Calculated properties

Fe3Pt13 (Amm2) by DFT (r2SCAN) → formation energy per atom -0.15 eV atom⁻¹
Ag4CdIn (F-43m) by DFT (r2SCAN) → formation energy per atom 0.05 eV atom⁻¹
Mg2SnGeN4 (I-42m) by DFT (r2SCAN) → formation energy per atom -0.56 eV atom⁻¹
YSb3Se6 (P2_1/m), no spin by r²SCAN+rVV10 → formation energy per atom -0.74 eV atom⁻¹
Al2SeS2 (I4_1md) by r²SCAN+rVV10 → formation energy per atom -1.15 eV atom⁻¹
ScTiNi2Sn2 (P-4m2) by DFT (r2SCAN) → formation energy per atom -0.60 eV atom⁻¹
BiScS3 (R3c) by hybrid DFT (HSE06) → formation energy per atom -1.22 eV atom⁻¹
wurtzstannite Cu2ZnSiSe4 by DFT (r2SCAN) → formation energy per atom -0.49 eV atom⁻¹